First-principles data

r2SCAN gives monoclinic Sr<sub>2</sub>Y<sub>2</sub>Au<sub>2</sub>Se<sub>3</sub>S<sub>3</sub> in Pm an effective mass of electrons of 0.44 m0.